Simulation summary

When an N atom (in F2N; bonded to 2 F, and to Pd of the surface) of reacted NF3 (split into F2N (on Pd) and F (on Pd)) on pristine Pd(111) (at a coverage of 0.95/nm²) is calculated with r²SCAN on r²SCAN+rVV10 geometries (remark: other products may be lower), the atoms-in-molecules (AIM) charge on N in the ground state is 0.38 e, the QTAIM charge of N in the presence of the core hole, including the hole's charge is 0.13 e and the ΔN$_{Bader}$ of the adsorbate (core-hole state minus ground state, overestimates charge transfer) is 0.88.
When aqueous acid (H$_3$O⁺) hydrolysis of the Ge-H bond in GeH(SiH$_3$)$_2$-H as a cluster model of SiGe (3 additional explicit water molecules, 1 M etchant, direct pathway without adduct formation) is calculated with ωB97M-V/C-PCM//B3LYP-D4 (remark: this method missed its lab check; ωB97M-V's barriers for Ge and SiGe are far above those from measured etch rates), the overall free-energy barrier ΔG‡ (25 °C, largest climb from the reactants or any earlier minimum) is 148.9 kJ mol⁻¹ and the log10 of the Eyring rate constant per bond (s⁻¹) at 25 °C and 1 M etchant is -13.3.
When an O atom (bonded to 2 Ga and 1 Zn; 2.48 Å from the defect) at interstitial H (charge -1; as a hydroxyl; nearest metals Ga at 2.5 Å, Zn at 2.6 Å, Ga at 2.7 Å, Zn at 2.7 Å and Zn at 2.9 Å) in a-GaZnO (Ga:Zn = 2:1) is calculated with HSE06 on r²SCAN geometries (remark: such values missed their lab check; a learned potential made the glass; metals trap two of the electrons; includes a lasting rearrangement of the glass), the ¹⁷O quadrupole coupling constant (C_Q) is 4.27 MHz.
When an O atom (bonded to 3 In and 1 Zn; 3.33 Å from the defect) at an O vacancy holding two H (charge +2; as one H on metal and a hydroxyl; the missing O was bonded to 3 In; nearest metals In at 2.1 Å, In at 2.1 Å, In at 2.2 Å, In at 3.0 Å and In at 3.5 Å) in amorphous multicomponent oxide with In, Ga and Zn cations in a mole ratio of 4:1:1 is calculated with LAK on r²SCAN geometries (remark: such values missed their lab check; a learned potential made the glass; the structure isn't a minimum in HSE06), the ¹⁷O quadrupole coupling constant (C_Q) is -2.84 MHz.
We ran ωB97M-V/SMD//B3LYP-D4 on the aqueous cleavage of the Si-O bond of Si(OH)2-O in the ring Si(OH)2O(SiH2O)3 (a cluster model of SiO2) by H3PO4 with H3O⁺ (3 further explicit waters, etchant at 1 mol/L, its parts already together, associative path) (remark: this method missed its lab check; the change with temperature is unreliable) and found that its overall free-energy barrier ΔG‡ (80 °C, largest climb from the reactants or any earlier minimum) is 83.0 kJ mol⁻¹, its log10 of the per-bond transition state theory rate in s⁻¹ at 80 °C with 1 M preformed etchant complex is 0.6, its overall free-energy barrier ΔG‡ (160 °C, largest climb from the reactants or any earlier minimum) is 101.6 kJ mol⁻¹ and its log10 of the per-bond transition state theory rate in s⁻¹ at 160 °C with 1 M preformed etchant complex is 0.7.
When an In atom (neighbours O at 2.08, 2.09, 2.11, 2.19 and 2.21 Å; nearest metal Zn at 2.94 Å) in amorphous multicomponent oxide with In, Ga and Zn cations in a mole ratio of 2:1:3 (undefected host, quenched structure no. 7) is calculated with r²SCAN ΔSCF (remark: not checked against measurements; a learned potential made the glass), the In 3d BE shift vs. mean In BE of the defect-free film is -0.33 eV.
We ran PW6B95-D3(BJ)//ωB97X-D3(BJ) on the product complex for the gas-phase ligand-exchange reaction ZrHCl$_3$ + SiH$_4$ → ZrH$_2$Cl$_2$ + SiH$_3$Cl (spin-zero state) (remark: not checked against measurements) and found that its enthalpy relative to the separated reactants at 298 K is 88.9 kJ mol⁻¹.
We ran binary-encounter-Bethe (BEB) theory on Hartree-Fock orbitals with an ωB97M-V threshold on gaseous Ir(iPr-amd)(C2H4) (name: (N,N'-diisopropylacetamidinato)(ethylene)iridium) (remark: not checked against measurements) and found that its total ionisation cross section σ$_{ion}$ for 8 eV electrons is 0.466 Å², its total ionisation cross section σ$_{ion}$ for 10 eV electrons is 1.46 Å², its total ionisation cross section σ$_{ion}$ for 12 eV electrons is 3.01 Å², its total ionisation cross section σ$_{ion}$ for 15 eV electrons is 6.34 Å², its total ionisation cross section σ$_{ion}$ for 20 eV electrons is 14.0 Å² and its total ionisation cross section σ$_{ion}$ for 30 eV electrons is 25.4 Å².
We ran optB88-vdW on rev-vdW-DF2 geometries on an ordered monolayer of the sulfonic acid C8H18O3S (R-SO3H → RSO3* + H*, R = octyl, H* on a surface anion) on bare (100) surface of MgO (surface density 3.79 molecules per nm², 1 in each cell) (remark: this kind of calculation missed its lab check; such changes were mostly too negative) and found that its work function change upon coating (vacuum level shift, no band bending) is 0.82 eV.
We ran HSE06 on the vacancy-aluminum pair (V$_{N}$–Al$_{Ga}$) in GaN (N↑ − N↓ equivalent to 0 μB at q = +3 and 1 μB at q = +2) (remark: one charge is never the lowest (negative U); the pair isn't bound at some charges) and found that its offset ΔQ of the potential energy curve minima for charge states +3 and +2 is 3.94 amu^½ Å and its largest atom displacement on changing charge state, +3/+2 is 0.32 Å.
When the hafnium-fluorine pair (Hf$_{Y}$–F$_{O}$) in cubic Y$_2$O$_3$ (charge -2, spin 1, on the Y site with 6 O at a mean 2.28 Å, about C1 symmetry, nucleus: F with 4 Y at 2.28 to 2.43 Å and 3 O at 2.56 to 2.61 Å, part of the defect, 4.16 Å from the atom with the most spin) is calculated with PBEsol on HSE06 geometries (remark: in a test radical the isotropic part was over 25% off the all-electron value), the ¹⁹F isotropic hfc constant is 15.2 MHz and the anisotropic ¹⁹F hyperfine constant b (A∥ = a + 2b) is 3.49 MHz.
We ran rev-vdW-DF2 on the reaction [CH3][N]1[SiH]2[N]([CH3])[C]12[CH3]* → [CH3][N]1[Si]2[N]([CH3])[C]12[CH3]* + H* on Ni/Si-terminated NiSi(010) (axes b < a < c) (remark: not checked against measurements; a pose with a barely broken bond is lower) and found that its energy change of the surface reaction, each species adsorbed on its own is 0.00 eV.
When the band of the in-plane vibration of H bonded to three W (mixed with the up-and-down vibration of H bonded to three W; the higher in wavenumber of 2 such; one mode per cell) at the reacting site before the step Cl* + H* → HCl (earlier: HCl dissociates at a bond to H) on bare W(110) surface (simulation cell of 1.1 nm²) is calculated with PBEsol (remark: not checked against measurements), the IR intensity per cell with the field normal to the surface is 0.2 km/mol.
When an O atom (bonded to 3 In; 3.98 Å from the defect) at an O vacancy holding one H (charge -1; as H on metal; the missing O was bonded to 2 In, 1 Ga and 1 Zn; nearest metals Ga at 1.8 Å, In at 2.1 Å, In at 2.2 Å, Zn at 2.2 Å and In at 3.5 Å) in amorphous multicomponent oxide with In, Ga and Zn cations in a mole ratio of 5:1:3 is calculated with HSE06 on r²SCAN geometries (remark: such values missed their lab check; a learned potential made the glass; it may ionize in a larger cell; metals trap two of the electrons, and in HSE06 such forms are almost never as stable as charge +1; the sign means little, as η is near 1), the ¹⁷O quadrupole coupling constant (C_Q) is -4.26 MHz.
We ran ωB97M-V/SMD//B3LYP-D4 on the third intermediate in the aqueous cleavage of the Si-N bond of SiF3-NHCH3 (a cluster model of SiCN) by OH⁻ (3 further explicit waters, etchant at 1 mol/L, associative path; at this point: adduct) and found that its WBI of the Si–N bond to the leaving group is 0.39, its IAO partial charge of the central Si is 1.96 e, its IAO partial charge of the leaving nitrogen atom is -0.62 e and its WBI(Si–O, new bond) is 0.90.
When C_i defect near the interface of nitrided SiO$_2$ on the (11$\bar{2}$0) face of 4H-SiC (in 4H-SiC at 7.3 Å from interface 2, charge-dependent bonding: 1 C + 2 Si (+2), 1 C + 3 Si (-2)) is calculated with HSE06 (remark: one site in one model; this method missed its lab check), the C$\bar{1}$3 A$_{iso}$ for the atom with the most unpaired spin in the +1 charge state is 32.7 MHz.
When an ordered monolayer of the carboxylic acid C12H22O2 (R-COOH → RCOO* + ½ H2, R = undec-10-enyl) on pristine Ru(0001) (surface density 4.54 molecules per nm², 2 in each cell) is calculated with optB88-vdW on rev-vdW-DF2 geometries (remark: this kind of calculation missed its lab check; such changes were mostly too negative; noisy by about 0.05 eV), the overlayer-induced change in work function ΔW is -1.39 eV.
When a ferroelectric Pca2_1 HfO$_2$(001) film sandwiched between O-terminated RuO$_2$(100) electrodes under short-circuit conditions (8 cation planes thick, rutile RuO2 strained to fit the film, abrupt single-domain model, polarization counted from cubic fluorite, polarized from bottom to top, with one O moved from the film's outermost layer into the electrode at the top interface, one per 79 Å², neutral cell, planes counted from the interface that the polarization points away from) is calculated with r²SCAN+rVV10 (remark: not checked against measurements; an electrode reconstructed), the Fermi-level-referenced band shift from the defect at cation plane 7 is -0.32 eV and the Fermi-level-referenced band shift from the defect at cation plane 8 is -0.37 eV.
When an In atom (bonded to 5 O; 2.51 Å from the defect) at an O vacancy (charge +2; the missing O was bonded to 3 In; nearest metals In at 2.3 Å, In at 2.5 Å, In at 3.0 Å, In at 3.6 Å and In at 3.7 Å) in a-InZnO (In:Zn = 5:1) is calculated with r2SCAN (remark: not checked against measurements; a learned potential made the glass; includes a lasting rearrangement of the glass; without the cell's charged background, about 0.2 eV higher per unit of positive charge; with the core hole its sign may differ), the initial-state chemical shift of the In 1s binding energy from its mean in the defect-free film is 0.10 eV and the ΔE$_B$(In 1s, initial state) with respect to the same site in the defect-free cell is 0.24 eV.
We ran r²SCAN+rVV10//rev-vdW-DF2 on ScCp2Cl adsorbed on Al/Sc-terminated Al3Sc(111) precovered with 3.4 CH3CH(CH2)CH3 per nm² (2.03 nm² cell) (remark: the same calculation in rev-vdW-DF2 missed its lab check on clean surfaces; it binds differently on the clean surface) and found that its shift in adsorption energy vs. the clean surface (positive if weaker) is 0.83 eV.
When threefold-coordinated C with one dangling bond and three C neighbours, near the SiO$_2$/diamond(111) interface (0.7 Å into the diamond from interface 1, total charge 0, reaction: C• + H2 → C-H + H) is calculated with HSE06 (remark: one path at one site in one model; not checked against measurements), the E$_{TS}$ − E$_{IS}$ is 0.54 eV, the E$_a$,rev is 0.56 eV and the energy change of the reaction (products minus reactants) is -0.02 eV.
When the dissociation of adsorbed CH$_3$OH into adsorbed CH$_3$O and H on the Si/Ti-terminated Ti$_5$Si$_3$(0001) surface is calculated with harmonic transition-state theory on rev-vdW-DF2 (remark: this method missed its lab check on barriers; the program warned about an electronic state; the saddle is mainly another motion than the bond's breaking), the lg(k$_{fwd}$/s⁻¹) at 200 °C is 11.4, the lg(k$_{fwd}$/s⁻¹) at 300 °C is 11.6, the lg(k$_{fwd}$/s⁻¹) at 400 °C is 11.7, the lg(k$_{rev}$/s⁻¹) at 300 °C, site-normalised, unit coverages is -14.1 and the log10 of the reactive sticking coefficient at 300 °C is 0.0.
We ran r²SCAN ΔSCF on r²SCAN+rVV10 geometries on a Mo atom (bonded to 2 O and 2 Cl, and to 2 O of the surface) of intact adsorbed MoO2Cl2 on clean β-Ga$_2$O$_3$(010) surface (at a coverage of 0.73/nm²) (remark: not checked against measurements; the surface is metastable, as it has a lower form; at best metastable, as a reacted form is lower; less sure for a transition metal in a compound) and found that its initial-state contribution to the Mo 3d5/2 core-level shift relative to Mo bonded to 2 O and 2 Cl in gas-phase MoO$_2$Cl$_2$ is 0.69 eV.
When interstitial Pt in diamond-cubic Ge (Fd-3m) (neutral, 1e20 defects/cm³) is calculated with r²SCAN + T-matrix and Boltzmann transport (remark: this method missed its lab check), the mean inverse phonon lifetime at 0.5 THz from defect-induced force-constant changes alone is 0.023 ns⁻¹, the mean inverse phonon lifetime at 1 THz from defect-induced force-constant changes alone is 0.52 ns⁻¹, the mean inverse phonon lifetime at 1.5 THz from defect-induced force-constant changes alone is 53 ns⁻¹, the mean inverse phonon lifetime at 2 THz from defect-induced force-constant changes alone is 63 ns⁻¹, the mean inverse phonon lifetime at 3 THz from defect-induced force-constant changes alone is 100 ns⁻¹ and the mean inverse phonon lifetime at 4 THz from defect-induced force-constant changes alone is 58 ns⁻¹.